{"formula": "molecule of O2 occupying an interstice of a low-density amorphous InGaZnO4 network (mass density 4.75 g/cm³)", "case": "at a site beside a void where it rests at charge 0 as a triplet O2 molecule, with O bonded to no metal, and O bonded to Zn at 2.49 Å", "xc": "r2SCAN", "remark": "a learned potential made the glass; not checked against measurements, and a related check on crystals missed; one site in one model", "effective correlation energy U [eV]": 0.62}